Calculated properties

With HSE06, we obtain for an O vacancy close to the o-Hf0.5Zr0.5O2(100)/a-SiO2 heterointerface (d = 5.7 Å from interface 2 into the orthorhombic Hf0.5Zr0.5O2 layer, nearest neighbours 2 Hf, 1 Zr) (remark: one site in one model; the defect moves or rebonds away from this site; this method missed its lab check) a transition level above valence band of orthorhombic Hf0.5Zr0.5O2 (+2/0) of 4.58 eV, a transition level below conduction band of orthorhombic Hf0.5Zr0.5O2 (+2/0) of 0.98 eV, a transition level above valence band of amorphous SiO2 (+2/0) of 4.95 eV and a transition level below conduction band of amorphous SiO2 (+2/0) of 2.52 eV.